Computed values

Calculations on Ba₃Bi₂Se₆ (C2/m, No. 12) with the study of doping limits (r2SCAN+rVV10, against HSE06's band edges) yield an n-type doping limit below the conduction band minimum of -0.25 eV, a p-type Fermi level limit above E_v of 1.43 eV and a larger of the n-type and p-type doping limits of 1.43 eV. Calculations on α-SrHPO4 (P-1) with the study of doping limits (r2SCAN, against HSE06's band edges) yield an n-type doping limit below the conduction band minimum of 3.75 eV. Calculations on Tl₃NdSe₃ (P2₁/m, No. 11) with the study of doping limits (r2SCAN+rVV10, against HSE06's band edges) yield an n-type doping limit below the conduction band minimum of 0.05 eV and a p-type Fermi level limit above E_v of 0.00 eV. With the study of doping limits (r2SCAN+rVV10, against HSE06's band edges), we obtain for WMoSe₂S₂ (Pmma, No. 51) an n-type doping limit below the conduction band minimum of -1.17 eV. With the study of doping limits (r2SCAN, against HSE06's band edges), we obtain for TaSbO5 (Cc) an n-type doping limit below the conduction band minimum of 0.10 eV. With the study of doping limits (r2SCAN+rVV10, against HSE06's band edges), we obtain for Ag₂HgSnTe₂S₂ (C2, No. 5) an n-type doping limit below the conduction band minimum of -0.09 eV and a p-type Fermi level limit above E_v of 0.20 eV. With the study of doping limits (r2SCAN+rVV10, against HSE06's band edges), we obtain for BiMg2SbAs2Br4 (R3m) an n-type doping limit below the conduction band minimum of 0.79 eV. Calculations on Bi₂Ge₂O₇ (Fd3̄m, No. 227) with the study of doping limits (r2SCAN, against HSE06's band edges) yield an n-type doping limit below the conduction band minimum of 1.62 eV. With the study of doping limits (r2SCAN, against HSE06's band edges), we obtain for GeSi (R3̄m, No. 166) an n-type doping limit below the conduction band minimum of -0.87 eV and a p-type Fermi level limit above E_v of -1.60 eV. Calculations on Na₃AgMo₂O₈ (R3̄m, No. 166) with the study of doping limits (r2SCAN, against HSE06's band edges) yield an n-type doping limit below the conduction band minimum of 2.50 eV. With the study of doping limits (r2SCAN+rVV10, against HSE06's band edges), we obtain for Sr₉Bi₂Te₆ (P2₁/c, No. 14) an n-type doping limit below the conduction band minimum of -0.05 eV. Calculations on (NH₄)₆Tl₃Mg₈OsF₂₇ (R3̄, No. 148) with the study of doping limits (r2SCAN, against HSE06's band edges) yield an n-type doping limit below the conduction band minimum of 6.69 eV. Calculations on Tl₃InO₆ (R3̄, No. 148) with the study of doping limits (r2SCAN, against HSE06's band edges) yield an n-type doping limit below the conduction band minimum of -2.50 eV and a p-type Fermi level limit above E_v of 1.23 eV. With the study of doping limits (r2SCAN, against HSE06's band edges), we obtain for hexagonal perovskite BaNiO₃ an n-type doping limit below the conduction band minimum of 0.02 eV. Calculations on Cs₄SrHgF₈ (P4/mbm, No. 127) with the study of doping limits (r2SCAN, against HSE06's band edges) yield an n-type doping limit below the conduction band minimum of 1.36 eV. Calculations on MgZn₃TeS₃ (Cmc2₁, No. 36) with the study of doping limits (r2SCAN+rVV10, against HSE06's band edges) yield an n-type doping limit below the conduction band minimum of 0.45 eV and a p-type Fermi level limit above E_v of -0.39 eV. Calculations on LuYS₃ (Pnma, No. 62) with the study of doping limits (r2SCAN+rVV10, against HSE06's band edges) yield an n-type doping limit below the conduction band minimum of 0.31 eV. Calculations on Sr11InSb9 (Iba2) with the study of doping limits (r2SCAN+rVV10, against HSE06's band edges) yield an n-type doping limit below the conduction band minimum of 0.30 eV and a p-type Fermi level limit above E_v of -0.30 eV. With the study of doping limits (r2SCAN, against HSE06's band edges), we obtain for K₃TaNb₂O₉ (Cmm2, No. 35) an n-type doping limit below the conduction band minimum of -1.31 eV. Calculations on Li4CdGe2Te2Se5 (Cc) with the study of doping limits (r2SCAN+rVV10, against HSE06's band edges) yield an n-type doping limit below the conduction band minimum of 1.07 eV, a p-type Fermi level limit above E_v of 0.97 eV and a min(n-type doping limit below CBM, p-type doping limit above VBM) of 0.97 eV. Calculations on Zr₂TiO₆ (P4₂/mnm, No. 136) with the study of doping limits (r2SCAN, against HSE06's band edges) yield an n-type doping limit below the conduction band minimum of 0.09 eV. Calculations on InGa₄Sb₅ (R3m, No. 160) with the study of doping limits (r2SCAN+rVV10, against HSE06's band edges) yield an n-type doping limit below the conduction band minimum of -0.37 eV, a p-type Fermi level limit above E_v of -0.93 eV and a min(n-type doping limit below CBM, p-type doping limit above VBM) of -0.93 eV. Calculations on HgCd₃S₄ (P4̄3m, No. 215) with the study of doping limits (r2SCAN+rVV10, against HSE06's band edges) yield an n-type doping limit below the conduction band minimum of -0.49 eV. With the study of doping limits (r2SCAN, against HSE06's band edges), we obtain for BaSb₂O₆ (P3̄1m, No. 162) an n-type doping limit below the conduction band minimum of -0.79 eV.